DFT results

The (001) surface plane of TaCo₄Ni₁₅ (P4/mmm, No. 123) was studied in r2SCAN, where its H₂O adsorption energy (r2SCAN) equals -0.53 eV.
Within r2SCAN, the (111) surface of L12 TaRh3 (Pm-3m) is found to have a H₂O adsorption energy (r2SCAN) of -0.84 eV, a NH₃ adsorption energy (r2SCAN) of -1.18 eV and an E_ads(H₂O) − E_ads(NH₃) (r2SCAN) of 0.34 eV.
Within r2SCAN, the (111) surface plane of Ir is found to have a H₂O adsorption energy (r2SCAN) of -0.45 eV.
The (100) surface of La2NiO4 (P42/ncm) was studied in r2SCAN, where its H₂O adsorption energy (r2SCAN) equals -0.86 eV, its NH₃ adsorption energy (r2SCAN) equals -0.75 eV and its E_ads(H₂O) − E_ads(NH₃) (r2SCAN) equals -0.118 eV.
Within r2SCAN, the (001) surface plane of Ir₃Ge₄ (C2/m, No. 12) is found to have a H₂O adsorption energy (r2SCAN) of -0.49 eV.
Within r2SCAN, the (213̄1) surface plane of Pr₃BiO₆ (R3̄, No. 148) is found to have a H₂O adsorption energy (r2SCAN) of -1.16 eV.
The (010) surface plane of Ni₅(PO₄)₄ (P1̄, No. 2) (slab: large) was studied in r2SCAN, where its H₂O adsorption energy (r2SCAN) equals -1.40 eV.
Within r2SCAN, Ta₂W₃Mo₂ (R3̄m, No. 166) is found to have a H₂O adsorption energy (r2SCAN) of -0.89 eV, a NH₃ adsorption energy (r2SCAN) of -1.26 eV and an E_ads(H₂O) − E_ads(NH₃) (r2SCAN) of 0.371 eV.
Within r2SCAN, the (103) surface plane of CaCuZnGe₂ (I4̄m2, No. 119) is found to have a H₂O adsorption energy (r2SCAN) of -0.74 eV, a NH₃ adsorption energy (r2SCAN) of -0.84 eV and an E_ads(H₂O) − E_ads(NH₃) (r2SCAN) of 0.097 eV.
Within r2SCAN, the (210) surface of ErRhGa (Pnma) is found to have a H₂O adsorption energy (r2SCAN) of -0.96 eV, a NH₃ adsorption energy (r2SCAN) of -1.10 eV and an E_ads(H₂O) − E_ads(NH₃) (r2SCAN) of 0.142 eV.
The (110) surface plane of Y₁₂Ni₆Bi (Im3̄, No. 204) was studied in r2SCAN, where its H₂O adsorption energy (r2SCAN) equals -1.03 eV, its NH₃ adsorption energy (r2SCAN) equals -0.98 eV and its E_ads(H₂O) − E_ads(NH₃) (r2SCAN) equals -0.052 eV.
The (001) surface plane of Ta₆W₅Ir (Immm, No. 71) was studied in r2SCAN, where its H₂O adsorption energy (r2SCAN) equals -0.80 eV and its E_ads(H₂O) − E_ads(NH₃) (r2SCAN) equals 0.311 eV.
TaCoSi (Pnma, No. 62) was studied in r2SCAN, where its H₂O adsorption energy (r2SCAN) equals -1.11 eV, its NH₃ adsorption energy (r2SCAN) equals -1.46 eV and its E_ads(H₂O) − E_ads(NH₃) (r2SCAN) equals 0.347 eV.
Co₃AlSi₅ (C2/c, No. 15) was studied in r2SCAN, where its H₂O adsorption energy (r2SCAN) equals -0.99 eV, its NH₃ adsorption energy (r2SCAN) equals -1.40 eV and its E_ads(H₂O) − E_ads(NH₃) (r2SCAN) equals 0.412 eV.
The (210) surface plane of CoPdSi (Pnma, No. 62) (slab: large) was studied in r2SCAN, where its H₂O adsorption energy (r2SCAN) equals -0.54 eV, its NH₃ adsorption energy (r2SCAN) equals -0.91 eV and its E_ads(H₂O) − E_ads(NH₃) (r2SCAN) equals 0.373 eV.
Within r2SCAN, the (111) surface plane of LaCu₂O₄ (C2/c, No. 15) is found to have a H₂O adsorption energy (r2SCAN) of -0.93 eV, a NH₃ adsorption energy (r2SCAN) of -1.02 eV and an E_ads(H₂O) − E_ads(NH₃) (r2SCAN) of 0.088 eV.
Within r2SCAN, the (111) surface plane of RuGa₃ (P4₂/mnm, No. 136) is found to have a H₂O adsorption energy (r2SCAN) of -0.58 eV, a NH₃ adsorption energy (r2SCAN) of -1.00 eV and an E_ads(H₂O) − E_ads(NH₃) (r2SCAN) of 0.422 eV.
Within r2SCAN, W4Mo5 (I4/mmm) is found to have a H₂O adsorption energy (r2SCAN) of -0.63 eV, a NH₃ adsorption energy (r2SCAN) of -1.02 eV and an E_ads(H₂O) − E_ads(NH₃) (r2SCAN) of 0.383 eV.
The (110) surface of Ta2MoIr (Fm-3m) was studied in r2SCAN, where its H₂O adsorption energy (r2SCAN) equals -0.98 eV, its NH₃ adsorption energy (r2SCAN) equals -1.35 eV and its E_ads(H₂O) − E_ads(NH₃) (r2SCAN) equals 0.365 eV.
The (100) surface of WRh (Pmma) (slab: large) was studied in r2SCAN, where its H₂O adsorption energy (r2SCAN) equals -0.70 eV, its NH₃ adsorption energy (r2SCAN) equals -1.11 eV and its E_ads(H₂O) − E_ads(NH₃) (r2SCAN) equals 0.41 eV.
PrCu2Si (Cmcm) was studied in r2SCAN (remark: −0.65 eV and −0.79 eV on other faces), where its H₂O adsorption energy (r2SCAN) equals -0.88 eV.
The (010) surface plane of Al₃AsTe₃ (Cm, No. 8) was studied in r2SCAN, where its H₂O adsorption energy (r2SCAN) equals -1.27 eV.
The (012) surface of CoNi3Si4 (P21/m) was studied in r2SCAN, where its H₂O adsorption energy (r2SCAN) equals -0.65 eV, its NH₃ adsorption energy (r2SCAN) equals -1.18 eV and its E_ads(H₂O) − E_ads(NH₃) (r2SCAN) equals 0.524 eV.
The (102̄) surface plane of Mg₃Ag₆In (P2₁/m, No. 11) was studied in r2SCAN, where its H₂O adsorption energy (r2SCAN) equals -0.72 eV, its NH₃ adsorption energy (r2SCAN) equals -0.92 eV and its E_ads(H₂O) − E_ads(NH₃) (r2SCAN) equals 0.204 eV.
The (001) surface plane of Sc₅Ir₄Ag (P4/mmm, No. 123) was studied in r2SCAN, where its H₂O adsorption energy (r2SCAN) equals -1.02 eV, its NH₃ adsorption energy (r2SCAN) equals -0.99 eV and its E_ads(H₂O) − E_ads(NH₃) (r2SCAN) equals -0.028 eV.
The (150) surface plane of Hf₂CuN (Cmcm, No. 63) was studied in r2SCAN, where its H₂O adsorption energy (r2SCAN) equals -1.09 eV, its NH₃ adsorption energy (r2SCAN) equals -1.26 eV and its E_ads(H₂O) − E_ads(NH₃) (r2SCAN) equals 0.174 eV.
The (001) surface plane of YRu₂P₂ (I4/mmm, No. 139) was studied in r2SCAN, where its H₂O adsorption energy (r2SCAN) equals -0.85 eV, its NH₃ adsorption energy (r2SCAN) equals -0.99 eV and its E_ads(H₂O) − E_ads(NH₃) (r2SCAN) equals 0.141 eV.
Within r2SCAN, the (100) surface of AgIn2AsTe2 (I-4m2) is found to have a H₂O adsorption energy (r2SCAN) of -1.02 eV.
The (001) surface plane of Ru₄ZnP₂ (I4/mmm, No. 139) (slab: large) was studied in r2SCAN, where its H₂O adsorption energy (r2SCAN) equals -0.20 eV, its NH₃ adsorption energy (r2SCAN) equals -0.48 eV and its E_ads(H₂O) − E_ads(NH₃) (r2SCAN) equals 0.283 eV.
The (010) surface plane of ZnOsO₄ (Cmmm, No. 65) was studied in r2SCAN, where its H₂O adsorption energy (r2SCAN) equals -1.02 eV.
The (111) surface plane of SmCu₄Ag (F4̄3m, No. 216) was studied in r2SCAN, where its H₂O adsorption energy (r2SCAN) equals -0.89 eV, its NH₃ adsorption energy (r2SCAN) equals -0.92 eV and its E_ads(H₂O) − E_ads(NH₃) (r2SCAN) equals 0.032 eV.
The (010) surface plane of ZrCoCd (Cmcm, No. 63) was studied in r2SCAN, where its H₂O adsorption energy (r2SCAN) equals -0.43 eV, its NH₃ adsorption energy (r2SCAN) equals -0.59 eV and its E_ads(H₂O) − E_ads(NH₃) (r2SCAN) equals 0.168 eV.